Simulation summary

We ran PET-MAD-S 1.6 (machine-learned potential) on Y₂Pt₂In₃ (001) (C2/m, #12) (film thickness 20.3 Å) and found that its surface energy is 1.16 J m⁻².
We ran HSEsol on a two-dimensional structure of ordered W₀.₅Mo₀.₅S₂ (Pc, #7) (1 monolayer) and found that its electron effective mass m* is 0.35 m0.
We ran DFT-HSE06 on A15 Ta₃Sn and found that its theoretical E_gap is 0.00 eV. As measured, Ta3Sn (Pm-3n) has a band gap of 0 eV (A15, a metal, no gap).
When a neutral O-site vacancy (V_O) in Ba₃SiO (Imma, #74) (30-atom host supercell, chemical potentials taken from the elemental phases) is calculated with r2SCAN+rVV10, the ΔEf is 6.72 eV.
When Hf₄ZrC₂N₃ (I4mm, #107) is calculated with DFT-PBEsol, the D(E) averaged from about 0.2 eV below to about 0.2 eV above EF is 0.247 states/eV per atom, the GH is 192.7 GPa, the Young's modulus (Voigt–Reuss–Hill average) is 465.5 GPa, the elastic stiffness coefficient c11 is 514.2 GPa, the elastic stiffness coefficient c12 is 179.6 GPa and the elastic stiffness coefficient c13 is 102.4 GPa.
When Ga3PAsSb (Cm) is calculated with PET-MAD-S 1.6 (machine-learned potential), the compression modulus is 62 GPa.
We ran DFT-PBEsol on Mg₃Al₂Si₃O₁₂ (Ia3̄d, #230) and found that its theoretical widest band gap in the vicinity of the Fermi level is 5.043 eV and its theoretical E_LUMO − E_HOMO is 5.043 eV. In the lab, it shows a band gap of 8.7 eV (pyrope, 300 K, normal-incidence specular reflectance).
We ran MACE-MPA-0 (machine-learned potential) on a P substitutional on Se (P_Se) in ordered Mg₀.₇₅Cd₀.₂₅Se (P4̄3m, #215) (1/16 substitution) and found that its ΔE_sub is 1.74 eV.
When a Ge substitutional on Al (Ge_Al) (next to 6 Al, 2 Pt and 6 Ru) in Ru₃PtAl₄ (Pmmm, #47) (1/16 substitution) is calculated with DFT-r2SCAN, the D(E) averaged from about 0.4 eV below to about 0.4 eV above EF is 0.428 states/eV per atom.
We ran DFT-HSE06 on a P substitutional on O (P_O) (site 7 of 9) in triclinic La₂W₂O₉ (1/18 substitution) and found that its ΔE_sub is 6.38 eV.
We ran DFT-r2SCAN on a Ga substitutional on Mg (Ga_Mg) in wolframite-type magnesium molybdate (P2/c, #13) (1/4 substitution) and found that its a is 4.647 angstrom, its unit cell dimension b is 5.667 angstrom, its lattice constant c is 4.897 angstrom, its average nearest-neighbor distance at the 6-coordinate dopant site is 2.016 angstrom and its volume change per atom is -1.049 %.
We ran DFT-r2SCAN on B₄PAs₂Sb (010) (Cm, #8) (film thickness 8.5 Å) and found that its surface energy is 1.45 J m⁻².
When TiMoCo3Pt3 (P-4m2) is calculated with DFT-PBEsol, the a is 3.743 angstrom, the lattice constant c is 7.588 angstrom, the volumetric mass density is 14.15 g cm⁻³, the average nearest-neighbour interatomic distance is 2.619 angstrom and the avg. distance from Mo to its 12 NNs is 2.668 angstrom.
When InGa₃N₂As₂ (010) (Cm, #8) (film thickness 9.0 Å) is calculated with DFT-HSE06, the theoretical Eg (direct) is 0.496 eV.
We ran r2SCAN+rVV10 on Mg₂Ga₂S₅ (P3̄m1, #164) and found that its theoretical Eg (direct) is 1.816 eV.
We ran HSE03 on a neutral Ag-on-Pt antisite (next to 5 Ag and 7 Pt) in Pt7Ag5 (P2/m) (24-atom cell) and found that its D(E) averaged from about 0.4 eV below to about 0.4 eV above EF is 0.564 states/eV per atom.